First-principles data

Within r2SCAN+rVV10, the band of the umbrella of CH3 bonded to O (3 modes per cell) at the reacting site after the step O-H* + Hf(OMe)4 → O-Hf(OMe)3* + MeOH on hydroxylated (-111) face of monoclinic-phase HfO2 with singly coordinated OH at 2.3 nm⁻² and bridging OH at 2.3 nm⁻² (cell covering 1.3 square nanometres) (remark: such values missed their lab check in r2SCAN+rVV10; the product may have lower forms) is found to have a min. harmonic freq. in the band of 1454 cm-1 and a harmonic frequency ω of the band's highest-frequency mode of 1473 cm-1. Within r2SCAN+rVV10, the band of the rock of CH3 bonded to N (mixed with the rock of CH3 bonded to C; the higher in wavenumber of 2 such; 3 modes per cell) at the reacting site after the step N-H* + Hf(NEtMe)4 → N-Hf(NEtMe)3* + HNEtMe on β-Si3N4(0001) with surface densities of 6.0 nm⁻² for NH2 and 6.0 nm⁻² for NH (cell covering 1.5 square nanometres) (remark: such values missed their lab check in r2SCAN+rVV10; the product may have lower forms) is found to have a min. harmonic freq. in the band of 1223 cm-1, a harmonic frequency ω of the band's highest-frequency mode of 1236 cm-1, a harmonic wavenumber for polarization perpendicular to the surface of 1235 cm-1 and a harmonic frequency for in-plane polarization of 1230 cm-1. Within r2SCAN+rVV10, the band of the antisymmetric Al-O stretch of OH bonded to three Al (mixed with the skeletal bend at OH bonded to three Al; bend of OH bonded to Al; 7 modes per cell) on (0001)-oriented α-Al2O3 with a hydroxylated surface (5.1 terminal and 5.1 bridging OH sites/nm²) (cell covering 1.4 square nanometres) (remark: such values missed their lab check in r2SCAN+rVV10) is found to have a min. harmonic freq. in the band of 627 cm-1 and a harmonic frequency ω of the band's highest-frequency mode of 651 cm-1. The band of the bend of SiH bonded to Ge and two Si (2 modes per cell) at the reacting site after the step GeH3* → GeH* + H2(g) (at two bonded surface atoms (Ge-GeH3 and Ge-H)) on otherwise hydrogen-covered silicon (110) face (cell covering 1.3 square nanometres) was studied in r2SCAN+rVV10 (remark: the product may have lower forms), where its min. harmonic freq. in the band equals 623 cm-1 and its harmonic frequency ω of the band's highest-frequency mode equals 643 cm-1. The band of the umbrella of CH3 bonded to Si (3 modes per cell) at the reacting site after the step O-H* + SiMe3(NMe2) → O-SiMe3* + HNMe2 on SiO2 (amorphous, dried, strained and exposed Si sites, 1.4 free OH/nm²) (cell covering 1.5 square nanometres) was studied in r2SCAN+rVV10 (remark: such values missed their lab check in r2SCAN+rVV10; one small patch, and a learned potential made the glass; the product may have lower forms), where its min. harmonic freq. in the band equals 1262 cm-1 and its harmonic frequency ω of the band's highest-frequency mode equals 1275 cm-1. Within r2SCAN+rVV10, the band of the O-H stretch of OH bonded to Ga (3 modes per cell) on (0001) surface of GaN with three quarters of the outermost gallium atoms bonded to OH and the remainder to H2O (cell covering 1.0 square nanometres) (remark: the slab has an unscreened polarization field) is found to have a min. harmonic freq. in the band of 3745 cm-1 and a harmonic frequency ω of the band's highest-frequency mode of 3778 cm-1. Within r2SCAN+rVV10, the band of the rock of SiH3 bonded to Ge (4 modes per cell) at the reacting site after the step Si2H6(g) → SiH3* + SiH3* (at the two atoms of one dimer (bare Ge and bare Ge)) on otherwise H-covered Ge(001)-2×1 (2.6 nm² cell) (remark: the product may have lower forms) is found to have a min. harmonic freq. in the band of 495 cm-1 and a harmonic frequency ω of the band's highest-frequency mode of 511 cm-1. The band of the umbrella of CH3 bonded to Si (3 modes per cell) at the reacting site after the step O-H* + SiMe3(NMe2) → O-SiMe3* + HNMe2 on 4H-SiC(0001) surface with each topmost Si atom terminated by one OH group (cell covering 1.0 square nanometres) was studied in r2SCAN+rVV10 (remark: an idealized termination; the product may have lower forms), where its min. harmonic freq. in the band equals 1258 cm-1, its harmonic frequency ω of the band's highest-frequency mode equals 1277 cm-1, its harmonic wavenumber for polarization perpendicular to the surface equals 1275 cm-1 and its harmonic frequency for in-plane polarization equals 1261 cm-1.